Calculated properties

At the r2SCAN on HSE06 geometries level, a silver substitutional in Ge (at the measured lattice, charge -2, spin 1/2, about Cs symmetry, nucleus: Ag with 4 Ge at 2.43 to 2.48 Å, part of the defect, 2.48 Å from the atom with the most spin) (remark: transition-metal guests' couplings missed their lab check; probably depends on the cell's size; sensitive to the k-mesh; rough, as it's sensitive to the k-mesh; the orbital term is left out, and may be large) shows an isotropic ¹⁰⁷Ag hyperfine coupling a of 13.3 MHz and an axial ¹⁰⁷Ag hyperfine coupling b (A∥ = a + 2b) of -12.9 MHz.